Relaxed structures from a DFT study of these cases:
- Si on Ga's site with added H near the interface of Si3N4 on the polar faces of GaN
- Si on Ga's site near the interface of Si3N4 on the polar faces of GaN

They can include metastable forms and reference structures, such as a clean host or a free molecule. Learned potentials proposed many of the starting structures, and made any amorphous part.

A periodic cell (Ga74H22N146Si51, charge +1, net moment 1 μB), relaxed in r2SCAN:
293
Lattice="11.4786 0 0 -0.4415 11.4701 0 -0.2932 -0.2245 23.9293" pbc="T T T"
H 7.267 10.285 0.019
N 10.166 1.225 0.442
N 0.037 6.623 0.543
N 9.188 4.398 0.685
N 1.694 0.423 0.843
N 7.001 1.957 0.8
N 3.846 2.706 0.841
N 0.768 3.56 0.838
N 6.139 4.972 0.767
N 2.178 8.847 0.828
N 10.547 9.627 0.783
N 4.31 11.083 0.778
N 3.067 5.764 0.866
N 8.312 7.346 0.929
N 5.274 8.069 0.894
N 7.428 10.394 1.01
Ga 8.746 2.49 1.25
Ga 10.143 7.831 1.346
Ga 9.242 10.964 1.314
Ga 6.538 0.262 1.443
Ga 0.41 1.671 1.354
Ga 5.699 3.162 1.408
Ga 10.955 4.865 1.417
Ga 4.761 6.252 1.416
Ga 1.793 7.018 1.356
Ga 0.851 10.172 1.381
Ga 3.382 0.892 1.451
Ga 2.59 4.075 1.466
Ga 7.852 5.55 1.461
Ga 3.928 9.329 1.487
Ga 7.008 8.606 1.556
N 0.364 1.726 3.336
N 8.807 2.49 3.273
N 10.976 4.814 3.339
N 1.706 7.073 3.345
N 10.117 7.83 3.312
N 9.232 10.923 3.298
N 6.546 0.181 3.401
N 3.486 0.933 3.404
N 5.664 3.247 3.371
N 2.579 3.987 3.411
N 7.885 5.533 3.382
N 4.827 6.303 3.389
N 3.925 9.349 3.41
N 0.829 10.107 3.36
N 7.015 8.601 3.463
Ga 1.693 0.437 3.977
Ga 10.102 1.22 3.99
Ga 7.023 1.981 3.955
Ga 3.912 2.719 4.024
Ga 0.812 3.491 3.994
Ga 9.221 4.252 3.982
Ga 6.114 5.014 4.02
Ga 3.036 5.791 3.978
Ga -0.036 6.581 4.001
Ga 8.359 7.319 4.007
Ga 2.138 8.843 4.01
Ga 10.543 9.633 3.967
Ga 7.469 10.414 4.006
Ga 4.357 11.143 4.05
Ga 5.245 8.07 4.056
N 7.018 1.969 5.932
N 9.226 4.255 5.942
N 3.037 5.783 5.949
N 10.546 9.624 5.935
N 1.701 0.44 5.954
N 10.103 1.199 5.963
N 3.915 2.723 5.979
N 0.82 3.483 5.957
N 6.13 5.014 5.967
N -0.043 6.548 5.95
N 8.352 7.322 5.952
N 5.252 8.078 5.997
N 2.155 8.846 5.963
N 7.472 10.396 5.969
N 4.357 11.142 5.998
Ga 6.573 0.192 6.596
Ga 3.458 0.945 6.614
Ga 0.389 1.705 6.622
Ga 8.772 2.47 6.585
Ga 5.684 3.225 6.588
Ga 2.588 4 6.591
Ga 10.994 4.76 6.586
Ga 7.897 5.535 6.564
Ga 4.799 6.281 6.592
Ga 1.727 7.06 6.586
Ga 10.122 7.838 6.553
Ga 7.028 8.609 6.582
Ga 3.917 9.352 6.602
Ga 0.839 10.128 6.589
Ga 9.234 10.887 6.614
N 8.766 2.47 8.543
N 5.674 3.224 8.546
N 7.897 5.555 8.518
N 4.803 6.272 8.545
N 1.726 7.055 8.544
N 10.137 7.834 8.495
N 7.04 8.613 8.546
N 3.928 9.334 8.546
N 6.563 0.179 8.564
N 3.452 0.941 8.578
N 0.391 1.691 8.606
N 2.585 3.991 8.555
N 11.006 4.753 8.553
N 0.863 10.111 8.559
N 9.254 10.863 8.602
Ga 9.214 4.271 9.125
Ga -0.039 6.554 9.118
Ga 8.379 7.339 9.104
Ga 5.268 8.062 9.13
Ga 10.087 1.198 9.217
Ga 6.996 1.966 9.188
Ga 3.904 2.725 9.209
Ga 0.848 3.473 9.238
Ga 6.139 5.002 9.15
Ga 3.032 5.767 9.186
Ga 2.177 8.827 9.203
Ga 10.603 9.584 9.175
Ga 7.464 10.4 9.211
Ga 4.331 11.123 9.171
Ga 1.71 0.404 9.267
N 9.197 4.351 11.056
N 6.164 4.995 11.108
N 3.016 5.768 11.136
N -0.112 6.601 11.095
N 8.533 7.415 11.071
N 5.33 8.022 11.067
N 4.247 11.08 11.115
N 10.02 1.291 11.153
N 6.972 1.971 11.16
N 3.887 2.732 11.167
N 0.837 3.485 11.242
N 2.25 8.763 11.16
N 10.833 9.269 11.157
N 7.374 10.441 11.18
N 1.675 0.355 11.26
Ga 6.408 0.187 11.736
Ga 8.731 2.605 11.716
Ga 10.968 4.787 11.672
Ga 7.887 5.623 11.723
Ga 4.811 6.248 11.7
Si 10.161 7.731 11.701
Ga 7.06 8.62 11.703
Ga 4.008 9.252 11.739
H 10.207 9.96 11.658
Ga 5.65 3.224 11.775
Ga 1.713 7.018 11.808
Ga 3.451 0.945 11.865
Ga 0.327 1.663 11.868
Ga 2.607 4.022 11.928
Ga 1.073 10.018 12.012
Ga 8.9 11.222 12.117
H 3.663 1.115 13.444
H 0.204 1.515 13.407
N 10.027 7.75 13.441
N 6.061 0.083 13.578
N 8.89 2.975 13.578
N 10.803 5.173 13.594
N 8.09 5.794 13.636
N 5.009 6.113 13.596
N 6.996 8.281 13.569
N 1.427 7.117 13.719
N 4.082 8.689 13.736
N 2.937 4.284 13.797
N 5.544 3.165 13.85
H -0.024 4.499 14.038
N 1.572 9.796 13.956
N 8.928 0.11 14.072
H 6.519 3.398 14.075
Si 9.142 4.584 14.102
Si 8.409 7.437 14.111
H 4.277 9.628 14.121
Si -0.181 6.804 14.239
Si 5.509 7.614 14.19
Si 4.541 4.666 14.354
H 0.443 2.642 14.47
Si 2.409 8.327 14.48
Si 5.521 1.392 14.618
H 9.249 11.053 14.555
Si 6.876 11.269 14.694
Si 8.756 1.799 14.807
N 0.547 3.39 15.161
Si 0.883 10.598 15.238
Si 2.172 3.902 15.268
N 7.163 1.461 15.359
N 1.501 0.805 15.501
N 10.655 10.643 15.665
N 3.369 2.727 15.839
N 9.203 4.338 15.764
N 8.51 7.924 15.796
N 4.612 0.448 15.928
N 10.072 1.857 15.948
N 5.716 7.654 15.899
N 6.547 10.191 15.931
N -0.392 6.807 15.977
N 4.694 4.833 16.083
Si 10.617 3.467 16.194
N 2.82 8.034 16.157
Si -0.125 0.805 16.28
Si 2.992 1.173 16.295
H 9.035 5.114 16.392
N 1.945 5.262 16.381
Si 7.052 8.614 16.423
Si 9.809 7.603 16.882
Si 4.39 7.922 16.901
N 1.285 10.014 16.873
Si 5.238 10.865 16.947
Si 4.526 3.343 16.99
H 6.402 2.066 17.072
Si 0.498 5.762 17.144
Si 3.436 5.398 17.199
Si -0.364 10.199 17.291
N 4.24 9.563 17.54
N 11.079 4.228 17.618
Si 2.505 9.157 17.599
N 5.675 2.362 17.732
H 6.809 6.039 17.823
N 2.552 1.366 17.932
N 10.302 8.919 17.932
N -0.148 0.312 17.997
N 9.391 6.442 18.059
N 4.064 6.696 18.095
N 7.104 8.77 18.136
N 6.844 0.121 18.176
N 3.473 4.005 18.191
H 1.999 0.632 18.347
N 0.601 6.76 18.569
H 8.74 2.146 18.678
Si 7.925 5.99 18.782
Si 2.658 2.737 18.945
Si 7.373 10.365 18.877
N 9.654 2.209 19.121
Si 10.066 3.889 19.061
Si 5.907 1.278 19.159
N 8.358 4.428 19.33
N 2.1 8.849 19.329
Si 10.365 0.684 19.422
Si 10.562 6.518 19.355
N 8.979 10.674 19.498
Si 10.108 9.297 19.641
Si 6.505 8.124 19.708
Si 4.277 6.275 19.823
N 4.971 -0.067 19.947
Si 1.599 7.269 19.939
N 1.288 3.03 19.973
N 3.811 2.3 20.117
N 10.93 4.991 20.073
N 5.424 4.899 20.162
N 7.499 6.858 20.234
N 2.56 5.862 20.263
N 9.893 7.769 20.304
N 4.897 7.922 20.261
N 6.641 9.751 20.308
N 6.403 2.474 20.371
Si 7.116 4.04 20.436
N 2.139 0.318 20.508
Si 1.123 4.657 20.617
N -0.03 9.887 20.593
Si 1.716 10.063 20.583
Si 3.772 0.739 20.796
Si 4.896 3.366 20.758
Si 4.779 9.733 20.799
N 10.989 0.93 21.136
Si 1.128 1.595 21.061
H -0.39 10.698 21.113
Si 8.694 7.368 21.465
H 0.158 8.231 21.518
N 0.699 7.367 21.556
N 3.137 9.871 21.672
Si 7.26 10.091 21.911
N 8.363 0.282 22.144
N 7.366 4.303 22.173
N 0.774 4.828 22.324
N 8.205 8.743 22.313
N 4.519 3.633 22.416
N 9.547 6.025 22.361
N 5.53 10.142 22.397
H 7.562 0.822 22.495
N 4.079 0.934 22.471
Si 9.804 1.254 22.5
N 1.679 2.297 22.541
N 10.125 3.03 22.519
H 5.495 6.116 22.569
Si -0.164 6.236 22.648
Si 8.972 4.393 22.837
Si 5.79 4.718 22.947
Si 3.432 2.4 23.049
Si 0.384 3.349 23.045
Si 4.053 10.821 22.956
H 1.943 8.623 23.735
H 10.183 9.387 23.691
H 7.965 7.268 23.847
H 5.02 7.895 23.804

A periodic cell (Ga74H22N146Si51, charge +1, net moment 1 μB), relaxed in r2SCAN:
293
Lattice="11.4786 0 0 -0.4415 11.4701 0 -0.2932 -0.2245 23.9293" pbc="T T T"
H 7.214 10.316 0.018
N 10.152 1.232 0.442
N 0.026 6.628 0.542
N 9.179 4.404 0.684
N 1.676 0.432 0.841
N 6.983 1.968 0.799
N 3.831 2.714 0.841
N 0.756 3.564 0.836
N 6.124 4.982 0.765
N 2.156 8.858 0.829
N 10.527 9.635 0.781
N 4.296 11.09 0.782
N 3.047 5.776 0.867
N 8.293 7.354 0.922
N 5.249 8.078 0.89
N 7.404 10.406 1.006
Ga 8.729 2.5 1.244
Ga 10.124 7.839 1.34
Ga 9.219 10.973 1.307
Ga 6.518 0.277 1.447
Ga 0.393 1.679 1.356
Ga 5.682 3.174 1.406
Ga 10.944 4.873 1.415
Ga 4.742 6.262 1.412
Ga 1.775 7.031 1.362
Ga 0.829 10.183 1.381
Ga 3.362 0.901 1.451
Ga 2.574 4.085 1.464
Ga 7.838 5.558 1.454
Ga 6.984 8.615 1.545
Ga 3.904 9.339 1.49
N 0.341 1.744 3.336
N 8.78 2.509 3.267
N 10.952 4.832 3.338
N 10.089 7.846 3.308
N 9.201 10.94 3.292
N 6.513 0.201 3.4
N 3.455 0.951 3.405
N 5.637 3.263 3.369
N 2.553 4.006 3.411
N 7.858 5.547 3.376
N 4.797 6.319 3.387
N 1.678 7.094 3.35
N 3.89 9.366 3.413
N 0.798 10.125 3.36
N 6.981 8.614 3.452
Ga 1.664 0.452 3.982
Ga 10.075 1.241 3.979
Ga 6.997 2 3.95
Ga 3.883 2.737 4.023
Ga 0.786 3.511 3.995
Ga 9.196 4.269 3.977
Ga 6.084 5.032 4.014
Ga 3.005 5.811 3.981
Ga -0.064 6.601 4.004
Ga 8.328 7.335 3.996
Ga 2.102 8.865 4.02
Ga 10.513 9.65 3.962
Ga 7.434 10.428 3.99
Ga 4.324 11.16 4.049
Ga 5.209 8.086 4.053
N 10.072 1.231 5.946
N 6.987 1.993 5.927
N 9.196 4.28 5.938
N 8.308 7.34 5.94
N 10.502 9.65 5.93
N 7.421 10.413 5.947
N 1.663 0.459 5.963
N 3.878 2.749 5.978
N 0.786 3.514 5.959
N 6.09 5.036 5.962
N 2.993 5.816 5.955
N -0.081 6.58 5.955
N 5.2 8.1 5.995
N 2.103 8.882 5.978
N 4.316 11.164 5.996
Ga 10.071 7.865 6.546
Ga 6.532 0.215 6.581
Ga 3.422 0.972 6.614
Ga 0.357 1.734 6.618
Ga 8.742 2.495 6.577
Ga 5.651 3.246 6.582
Ga 2.554 4.03 6.595
Ga 10.96 4.794 6.589
Ga 7.858 5.552 6.553
Ga 4.757 6.302 6.593
Ga 1.686 7.096 6.602
Ga 6.98 8.625 6.563
Ga 3.869 9.379 6.609
Ga 0.781 10.157 6.617
Ga 9.179 10.921 6.572
N 6.514 0.206 8.547
N 8.741 2.497 8.539
N 5.646 3.242 8.538
N 7.851 5.562 8.504
N 4.754 6.291 8.547
N 10.059 7.873 8.488
N 6.975 8.62 8.524
N 9.16 10.92 8.532
N 3.418 0.976 8.573
N 0.364 1.734 8.601
N 2.552 4.033 8.56
N 10.971 4.807 8.56
N 1.676 7.114 8.568
N 3.862 9.367 8.556
N 0.759 10.153 8.617
Ga 9.182 4.297 9.119
Ga 6.096 5.02 9.146
Ga -0.097 6.623 9.123
Ga 8.306 7.342 9.093
Ga 5.202 8.084 9.124
Ga 10.066 1.219 9.18
Ga 6.971 1.985 9.177
Ga 3.876 2.764 9.204
Ga 0.813 3.52 9.237
Ga 2.978 5.814 9.201
Ga 10.452 9.643 9.156
Ga 7.396 10.406 9.162
Ga 4.291 11.155 9.168
Ga 1.685 0.453 9.291
Ga 2.105 8.894 9.251
N 9.187 4.333 11.05
N 10.059 1.193 11.133
N 6.122 5.004 11.102
N -0.2 6.761 11.097
N 8.406 7.345 11.063
N 5.261 8.028 11.061
N 10.119 9.483 11.143
N 7.334 10.394 11.131
N 4.252 11.114 11.11
N 6.987 1.971 11.153
N 3.9 2.817 11.162
N 0.803 3.56 11.237
N 2.944 5.844 11.155
N 2.182 8.885 11.214
N 1.758 0.509 11.264
H -0.478 9.804 11.63
Ga 6.431 0.179 11.713
Ga 8.776 2.549 11.69
Ga 10.938 4.879 11.652
Ga 7.844 5.578 11.73
Ga 4.761 6.255 11.71
Si 9.975 7.802 11.699
Ga 6.987 8.584 11.69
Ga 5.67 3.237 11.779
Ga 1.648 7.136 11.829
Ga 3.985 9.285 11.752
Ga 3.52 1.042 11.852
Ga 0.343 1.715 11.864
Ga 2.582 4.082 11.931
Ga 8.981 11.009 11.87
Ga 1.233 10.252 12.284
H 3.786 1.155 13.438
H 0.191 1.56 13.398
N 9.986 7.767 13.441
N 6.1 -0.007 13.549
N 8.97 2.94 13.537
N 10.815 5.204 13.581
N 8.093 5.756 13.64
N 5.029 6.08 13.596
N 6.997 8.26 13.567
N 1.41 7.193 13.746
N 2.952 4.279 13.8
N 4.123 8.642 13.75
N 9.027 -0.032 13.914
N 5.589 3.131 13.866
H 0.004 4.533 14.005
H 6.558 3.385 14.094
Si 9.167 4.555 14.086
Si 8.396 7.404 14.123
H 4.322 9.581 14.13
N 1.84 9.871 14.121
Si -0.194 6.838 14.238
Si 5.526 7.577 14.2
H 0.463 2.655 14.445
Si 4.562 4.635 14.361
H 9.338 10.942 14.444
Si 2.478 8.315 14.54
Si 5.601 1.327 14.582
Si 6.96 11.172 14.616
Si 8.852 1.708 14.705
N 0.562 3.398 15.143
N 7.274 1.369 15.265
Si 2.185 3.899 15.272
Si 0.983 10.596 15.326
N 1.545 0.809 15.521
N 9.219 4.303 15.746
N 10.737 10.602 15.677
N 3.389 2.739 15.845
N 8.517 7.891 15.805
N 4.677 0.458 15.916
N 10.119 1.81 15.891
N 5.74 7.626 15.909
N 6.602 10.166 15.918
N -0.387 6.804 15.978
N 4.718 4.834 16.087
Si 10.633 3.436 16.174
N 2.853 7.992 16.21
Si -0.084 0.776 16.275
Si 3.045 1.181 16.293
H 9.054 5.085 16.366
N 1.96 5.252 16.392
Si 7.072 8.59 16.433
Si 9.82 7.591 16.89
Si 4.431 7.902 16.927
Si 5.291 10.858 16.926
Si 4.554 3.344 16.99
N 1.335 10.02 16.958
H 6.442 2.066 17.073
Si 0.506 5.75 17.142
Si 3.455 5.394 17.207
Si -0.329 10.182 17.32
N 4.287 9.556 17.538
N 11.084 4.205 17.604
Si 2.556 9.139 17.64
N 5.712 2.362 17.725
H 6.824 6.029 17.825
N 2.612 1.351 17.935
N 10.314 8.906 17.94
N -0.135 0.304 17.997
N 9.406 6.427 18.065
N 4.103 6.677 18.119
N 7.118 8.757 18.144
N 6.87 0.114 18.171
N 3.502 3.998 18.197
H 2.083 0.6 18.351
N 0.615 6.746 18.573
H 8.738 2.133 18.684
Si 7.938 5.978 18.785
Si 2.683 2.728 18.943
Si 7.389 10.353 18.882
Si 10.074 3.877 19.05
N 9.66 2.196 19.108
Si 5.926 1.267 19.157
N 8.368 4.416 19.333
Si 10.375 0.676 19.418
Si 10.576 6.504 19.36
N 2.138 8.824 19.358
N 8.993 10.662 19.502
Si 10.119 9.284 19.648
Si 6.517 8.114 19.718
Si 4.295 6.26 19.841
Si 1.615 7.25 19.949
N 4.988 -0.075 19.951
N 1.305 3.016 19.965
N 3.826 2.292 20.123
N 10.942 4.972 20.066
N 5.441 4.887 20.175
N 7.511 6.846 20.237
N 2.574 5.843 20.272
N 9.906 7.756 20.31
N 4.912 7.912 20.28
N 6.651 9.743 20.313
N 6.417 2.463 20.374
Si 7.125 4.032 20.438
N 2.153 0.307 20.509
Si 1.133 4.641 20.616
N -0.014 9.877 20.591
Si 1.733 10.051 20.593
Si 3.786 0.731 20.798
Si 4.91 3.353 20.766
Si 4.793 9.725 20.809
N 10.997 0.925 21.134
Si 1.138 1.586 21.056
H -0.374 10.693 21.105
Si 8.703 7.358 21.467
H 0.172 8.221 21.519
N 0.71 7.355 21.56
N 3.15 9.868 21.684
Si 7.271 10.084 21.916
N 8.37 0.276 22.14
N 7.366 4.299 22.176
N 0.776 4.82 22.322
N 8.215 8.734 22.314
N 4.521 3.63 22.419
N 9.552 6.015 22.358
N 5.541 10.142 22.406
H 7.566 0.817 22.479
N 4.085 0.934 22.475
Si 9.806 1.252 22.497
N 1.678 2.292 22.539
N 10.122 3.026 22.517
H 5.495 6.119 22.564
Si -0.16 6.228 22.649
Si 8.97 4.389 22.837
Si 5.787 4.721 22.944
Si 3.429 2.399 23.049
Si 0.381 3.343 23.042
Si 4.059 10.822 22.962
H 1.922 8.632 23.737
H 10.163 9.394 23.688
H 7.948 7.281 23.839
H 4.988 7.905 23.799

A periodic cell (Ga74H22N146Si51), relaxed in r2SCAN:
293
Lattice="11.4786 0 0 -0.4415 11.4701 0 -0.2932 -0.2245 23.9293" pbc="T T T"
H 7.252 10.289 0.013
N 10.163 1.222 0.438
N 0.034 6.619 0.536
N 9.184 4.393 0.679
N 1.691 0.421 0.834
N 6.996 1.954 0.792
N 3.842 2.703 0.835
N 0.765 3.557 0.831
N 6.134 4.969 0.761
N 2.173 8.846 0.822
N 10.543 9.624 0.774
N 4.307 11.079 0.775
N 3.063 5.764 0.857
N 8.306 7.343 0.92
N 5.267 8.066 0.888
N 7.421 10.392 1.003
Ga 8.74 2.488 1.247
Ga 10.137 7.828 1.339
Ga 9.236 10.961 1.308
Ga 6.533 0.261 1.442
Ga 3.378 0.89 1.449
Ga 0.408 1.668 1.351
Ga 5.695 3.159 1.405
Ga 10.951 4.863 1.411
Ga 4.756 6.25 1.413
Ga 1.789 7.017 1.353
Ga 0.847 10.171 1.376
Ga 2.587 4.075 1.461
Ga 7.848 5.548 1.455
Ga 3.922 9.327 1.488
Ga 7.001 8.604 1.55
N 0.362 1.729 3.328
N 8.8 2.492 3.265
N 10.97 4.817 3.33
N 1.701 7.077 3.338
N 10.109 7.832 3.302
N 9.224 10.925 3.287
N 6.539 0.184 3.396
N 3.482 0.934 3.399
N 5.66 3.247 3.366
N 2.576 3.991 3.404
N 7.878 5.534 3.374
N 4.821 6.306 3.385
N 3.917 9.352 3.408
N 0.823 10.109 3.35
N 7.005 8.601 3.454
Ga 1.689 0.438 3.978
Ga 10.098 1.224 3.982
Ga 7.018 1.981 3.958
Ga 3.907 2.721 4.023
Ga 0.808 3.496 3.991
Ga 9.214 4.254 3.978
Ga 6.106 5.016 4.02
Ga 3.029 5.797 3.98
Ga -0.042 6.586 3.998
Ga 8.35 7.321 4.003
Ga 2.129 8.848 4.013
Ga 10.537 9.635 3.96
Ga 7.461 10.414 4.001
Ga 5.236 8.073 4.059
Ga 4.352 11.145 4.055
N 1.697 0.444 5.949
N 10.101 1.209 5.944
N 7.015 1.969 5.931
N 0.816 3.498 5.948
N 9.219 4.26 5.933
N 3.028 5.798 5.947
N -0.052 6.56 5.941
N 8.336 7.325 5.942
N 10.535 9.63 5.917
N 3.91 2.728 5.974
N 6.12 5.017 5.964
N 5.238 8.086 5.997
N 2.14 8.858 5.962
N 7.462 10.397 5.954
N 4.354 11.145 6
Ga 10.106 7.848 6.548
Ga 6.573 0.189 6.607
Ga 3.455 0.95 6.619
Ga 0.388 1.716 6.614
Ga 8.772 2.473 6.584
Ga 5.681 3.226 6.592
Ga 2.586 4.012 6.59
Ga 10.986 4.775 6.583
Ga 7.889 5.537 6.564
Ga 4.791 6.289 6.599
Ga 1.715 7.075 6.596
Ga 7.016 8.614 6.587
Ga 3.899 9.359 6.616
Ga 0.818 10.136 6.602
Ga 9.225 10.896 6.598
N 8.773 2.471 8.537
N 5.678 3.22 8.545
N 2.592 4.013 8.546
N 10.995 4.781 8.542
N 7.886 5.55 8.512
N 4.794 6.282 8.548
N 10.105 7.847 8.475
N 7.02 8.617 8.545
N 6.572 0.171 8.572
N 3.457 0.949 8.574
N 0.402 1.719 8.582
N 1.709 7.083 8.55
N 3.896 9.344 8.557
N 0.82 10.132 8.565
N 9.239 10.886 8.553
Ga 9.211 4.271 9.127
Ga -0.065 6.59 9.122
Ga 8.357 7.336 9.107
Ga 5.244 8.078 9.143
Ga 10.108 1.199 9.2
Ga 7.006 1.961 9.195
Ga 3.903 2.736 9.212
Ga 0.847 3.506 9.219
Ga 6.129 5.004 9.153
Ga 3.016 5.794 9.193
Ga 2.13 8.865 9.242
Ga 10.548 9.6 9.203
Ga 7.488 10.395 9.231
Ga 4.337 11.13 9.183
Ga 1.709 0.422 9.272
N 10.106 1.215 11.132
N 9.202 4.307 11.054
N 6.15 4.991 11.105
N 2.991 5.821 11.139
N -0.162 6.686 11.089
N 8.476 7.376 11.066
N 5.279 8.051 11.079
N 10.519 9.431 11.149
N 4.313 11.087 11.117
N 1.712 0.415 11.241
N 7.007 1.951 11.16
N 3.898 2.753 11.167
N 0.842 3.564 11.197
N 2.122 8.867 11.201
N 7.532 10.405 11.208
Ga 10.955 4.845 11.649
Ga 6.528 0.137 11.737
Ga 8.797 2.512 11.711
Ga 7.886 5.59 11.715
Ga 4.798 6.259 11.7
Si 10.086 7.837 11.675
Ga 7.037 8.613 11.699
Ga 3.491 0.941 11.848
Ga 0.381 1.731 11.836
Ga 5.675 3.206 11.772
Ga 1.668 7.088 11.804
Ga 3.926 9.284 11.751
Ga 2.607 4.058 11.915
Ga 9.348 10.95 11.984
Ga 0.799 10.135 12.086
H 10.797 10.966 12.967
H 3.751 1.116 13.437
H 0.314 1.734 13.374
N 9.998 7.76 13.433
N 6.084 0.005 13.558
N 8.931 2.932 13.563
N 10.796 5.176 13.578
N 8.087 5.76 13.63
N 5.007 6.091 13.594
N 6.981 8.255 13.569
N 1.41 7.11 13.724
N 4.066 8.666 13.742
N 5.559 3.137 13.848
N 2.937 4.269 13.793
N 8.966 0.022 14.03
H -0.018 4.512 14.012
N 1.581 9.782 13.992
H 6.53 3.373 14.087
Si 9.145 4.549 14.084
Si 8.395 7.409 14.103
H 4.267 9.605 14.124
Si -0.204 6.811 14.221
Si 5.494 7.595 14.186
Si 4.544 4.639 14.346
H 0.433 2.671 14.444
Si 2.393 8.32 14.488
H 9.272 10.986 14.547
Si 5.549 1.331 14.574
Si 6.92 11.205 14.656
Si 8.795 1.712 14.751
N 0.54 3.398 15.165
N 7.193 1.406 15.311
Si 2.166 3.893 15.263
Si 0.877 10.581 15.254
N 1.494 0.792 15.502
N 10.658 10.619 15.704
N 3.356 2.718 15.839
N 9.2 4.323 15.75
N 8.5 7.894 15.797
N 4.622 0.433 15.907
N 10.076 1.832 15.936
N 5.707 7.63 15.898
N 6.556 10.164 15.927
N -0.399 6.8 15.97
N 4.698 4.814 16.078
Si 10.607 3.449 16.182
N 2.812 8.018 16.171
Si -0.125 0.787 16.284
Si 2.994 1.158 16.278
H 9.041 5.115 16.359
N 1.948 5.251 16.386
Si 7.046 8.588 16.418
Si 9.807 7.595 16.877
Si 4.386 7.907 16.899
N 1.296 10.023 16.905
Si 5.247 10.849 16.922
H 6.4 2.039 17.048
Si 4.525 3.322 16.975
Si 0.493 5.751 17.131
Si 3.442 5.38 17.195
Si -0.352 10.191 17.317
N 4.248 9.551 17.539
N 11.067 4.214 17.611
Si 2.512 9.147 17.601
N 5.681 2.342 17.715
H 6.806 6.03 17.823
N 2.574 1.343 17.927
N 10.306 8.905 17.942
N -0.143 0.309 18.015
N 9.389 6.435 18.059
N 4.071 6.677 18.096
N 7.104 8.75 18.136
N 6.849 0.104 18.167
N 3.484 3.988 18.189
H 2.026 0.605 18.34
N 0.6 6.744 18.566
H 8.744 2.132 18.656
Si 7.924 5.981 18.777
Si 2.66 2.72 18.934
Si 7.373 10.347 18.87
Si 5.913 1.261 19.143
N 9.643 2.198 19.126
Si 10.062 3.878 19.051
N 8.354 4.418 19.325
N 2.106 8.832 19.336
Si 10.361 0.675 19.423
Si 10.561 6.506 19.35
N 8.976 10.66 19.503
Si 10.106 9.284 19.644
Si 6.503 8.11 19.705
Si 4.276 6.262 19.819
N 4.973 -0.076 19.945
Si 1.599 7.254 19.932
N 1.284 3.014 19.961
N 3.799 2.292 20.123
N 10.925 4.977 20.068
N 5.425 4.888 20.162
N 7.497 6.845 20.234
N 2.559 5.846 20.26
N 9.895 7.755 20.308
N 4.896 7.909 20.263
N 6.638 9.738 20.305
N 6.397 2.463 20.36
Si 7.112 4.029 20.427
N 2.14 0.304 20.508
Si 1.119 4.642 20.606
N -0.031 9.873 20.598
Si 1.717 10.048 20.582
Si 3.773 0.729 20.791
Si 4.893 3.354 20.751
Si 4.78 9.722 20.795
N 10.988 0.92 21.137
Si 1.128 1.584 21.053
H -0.388 10.689 21.113
Si 8.691 7.355 21.462
H 0.162 8.22 21.515
N 0.701 7.354 21.554
N 3.138 9.86 21.673
Si 7.259 10.08 21.906
N 8.363 0.271 22.142
N 7.364 4.289 22.167
N 0.772 4.817 22.316
N 8.203 8.731 22.31
N 4.519 3.623 22.411
N 9.544 6.013 22.358
N 5.531 10.133 22.396
H 7.563 0.808 22.498
N 4.079 0.925 22.468
Si 9.803 1.246 22.497
N 1.677 2.289 22.534
N 10.121 3.022 22.515
H 5.496 6.108 22.562
Si -0.165 6.225 22.641
Si 8.969 4.383 22.831
Si 5.788 4.709 22.94
Si 3.43 2.392 23.043
Si 0.382 3.34 23.038
Si 4.053 10.813 22.953
H 1.942 8.622 23.729
H 10.179 9.385 23.682
H 7.958 7.269 23.838
H 5.01 7.894 23.797
